Calculated properties

r²SCAN ΔSCF run on amorphous gallium-zinc oxide (1:2 Ga:Zn), O atom (neighbours Ga at 1.87 Å (which has 4 O), Zn at 1.96 Å (4 O), Zn at 2.03 Å (4 O), Zn at 2.12 Å (4 O); 2.69 Å from the defect) at an O vacancy (charge +2; the missing O was bonded to 1 Ga and 2 Zn; nearest metals Zn at 2.3 Å, Zn at 2.6 Å, Ga at 2.9 Å, Zn at 3.1 Å and Zn at 3.1 Å) (remark: not checked against measurements; a learned potential made the glass; without the cell's charged background, about 0.2 eV higher per unit of positive charge) finished: core-level O 1s binding-energy shift (relative to its element's mean in the defect-free film) = 0.67 eV
PBEsol on HSE06 geometries run on rutile TiO2, substitutional Cr impurity at the Ti site, charge 0, spin 1, about C2 symmetry, nucleus: Ti with 6 O at 1.85 to 2.09 Å, 3.55 Å from the atom with the most spin, mean of 2 alike finished: net spin on the atom (in its Voronoi cell) = 0.014 electrons
G0W0@ωB97X-D3(BJ)//ωB97X-D3(BJ) run on gaseous CFClI, name: chlorofluoroiodomethyl radical (remark: not checked against measurements) finished: binding energy of occupied level 13 (counted from the highest, with levels of like energy grouped) = 23.0 eV, binding energy of occupied level 14 (counted from the highest, with levels of like energy grouped) = 23.3 eV, binding energy of occupied level 15 (counted from the highest, with levels of like energy grouped) = 27.4 eV, binding energy of occupied level 16 (counted from the highest, with levels of like energy grouped) = 39.0 eV
HISS run on monoclinic HfO2 in No. 14, substitutional Ba impurity at the Hf site next to a substitutional F impurity at the O site, on O bonded to 3 Hf at 2.08 Å on average, magnetization 1 μB per cell at charge 0 and 0 μB per cell at charge -1 (remark: one charge is never the lowest (negative U); the host also self-traps holes; such values missed their lab check) finished: vertical emission energy if radiative (hole capture at charge -1) = 0.43 eV, vertical photoionization energy (hole release from charge 0) = 3.60 eV